{"formula": "Pb3TiO5", "sg": "P2_1, no. 4", "case": "Ag substituting for Pb (AgPb) (site 2 of 3), 16.7% Ag", "xc": "PBEsol", "remark": "doubtful: it relaxed to a cell whose proportions differ from the given one's by over 8%", "net spin moment of the cell [μB]": 1, "largest spin moment on one atom [μB]": 0.393}
{"formula": "Ge3Sb2SeTe5", "sg": "Cm, no. 8", "case": "neutral Cu interstitial (Cu_i), 33-atom cell, from the pure elements", "xc": "r²SCAN", "remark": "doubtful: it includes the strain energy of another functional's geometry", "defect formation energy [eV]": 1.22}
{"formula": "Au5In2Sb2 (11-20) surface", "sg": "P-3m1, no. 164", "case": "8.2 Å film", "xc": "HISS", "remark": "doubtful: it includes the strain energy of another functional's geometry", "surface energy [J/m²]": 0.43}
{"formula": "Ga2AlAs3 (10-10) surface", "sg": "P31m, no. 157", "case": "12.0 Å film", "xc": "PBEsol", "calculated smallest direct gap [eV]": 1.345}
{"formula": "NiCO5", "sg": "P1, no. 1", "xc": "LDA+U", "largest spin moment on one atom [μB]": 1.601}
{"formula": "BeZnI4", "sg": "I222, no. 23", "case": "Cu substituting for Zn (CuZn), 1 in 8", "xc": "r2SCAN+D3(BJ)", "net spin moment of the cell [μB]": 1, "largest spin moment on one atom [μB]": 0.378}
{"formula": "CaYPd4Al2", "sg": "P-6m2, no. 187", "xc": "r²SCAN", "volume [Å³ per atom]": 19.1}
{"formula": "BaAu3Si", "sg": "I4mm, no. 107", "case": "neutral Au vacancy defect (VAu) (9-fold site), 25-atom cell, from the pure elements", "xc": "vdW-DF-C09", "remark": "doubtful: it includes the strain energy of another functional's geometry", "defect formation energy [eV]": 1.26}
{"formula": "PdNb2S6", "sg": "C2/m, no. 12", "case": "Bi substituting for S (BiS) (site 2 of 3), 1 in 18", "xc": "r2SCAN+D3(BJ)", "lattice constant a [Å]": 12.14, "lattice constant b [Å]": 3.250, "lattice constant c [Å]": 10.31, "mean distance from the doped site to its 3 nearest neighbours [Å]": 2.906, "change in volume per atom [%]": 2.929}
{"formula": "CdHg2ZnS4", "sg": "C2", "xc": "HSE12", "calculated band gap [eV]": 1.77}
{"formula": "Ta4W3 (0 1 0) surface", "sg": "Cm, no. 8", "case": "8.0 Å film", "xc": "HSE06", "calculated band gap [eV]": 0.00}
{"formula": "Zr4O4TeS3", "sg": "I4mm", "xc": "MACE-MPA-0+D3(BJ) (machine-learned potential)", "shear modulus (Hill average) [GPa]": 50.40, "Young's modulus (Hill average) [GPa]": 125.0, "highest zone-centre vibration of the computed cell [cm⁻¹]": 639.9, "Poisson's ratio (Hill average)": 0.240}